DFT results

RaCd₂P₂ (101) surface (space group I4/mmm), 12.2 Å thick film / DFT-HSE06 / mean distance to the nearest neighbour 2.771 Å / distance between the film's outermost nuclei 11.10 Å / shortest distance between two atoms 2.515 Å
BeHg₅Te₆ (space group Cm), substitutional Au on the Hg site (site 1 of 3), 1/15 substitution / DFT-PBEsol / theoretical gap between filled and empty levels 0.000 eV
HfAuAg (space group P4/nmm), neutral Hf vacancy defect, 24-atom cell, chemical potentials of the pure elements / DFT-r2SCAN / formation energy 3.14 eV
KCaBr₃ (space group R3̄), neutral Br-on-Ca antisite, 30-atom cell, chemical potentials of the pure elements / DFT-r2SCAN / formation energy 8.79 eV
CoNi2Zn (space group R-3m), (11-20) surface, 7.5 Å film / DFT-HSE06 (remark: doubtful: the run may have ended in a false, metastable or unconverged electronic or spin state) / magnetic moment 0.89 μB per atom
LaCu₂SnSb, slab cut parallel to the (110) plane, ~9 Å thick ({100} of the parent tetragonal lattice), outermost Cu replaced by Au / BLYP / work function 3.43 eV
Ba₃Sc₂TaO₉ (space group P3̄m1), neutral Ba-on-Sc antisite, 30-atom cell, chemical potentials of the pure elements / SevenNet-0 (machine-learned potential) / formation energy 5.55 eV
La3Rh2CuIn3 (space group P-62m) / PET-OMAD-S (machine-learned potential) / volume 22.3 Å³ per atom
LaCmCl6 (space group P-6) / DFT-PBEsol (remark: doubtful) / electron effective mass 7.31 electron masses
Hf₂NiAl₃ (space group P6₃/mmc) / DFT-HSE06 / density of states within about 0.4 eV of the Fermi level 0.602 states/eV per atom
Mn3Ni2 (space group P4/mmm), (110) surface, 7.8 Å film / HSEsol / work function 3.98 eV
wolframite-type NiMoO₄, substitutional Au on the Ni site, 1/4 substitution / WC (remark: not the ground state; doubtful: the moment doesn't fit the electron count, so bands are partly filled on this k-mesh) / net spin moment of the cell 5.649 μB / largest spin moment on one atom 1.494 μB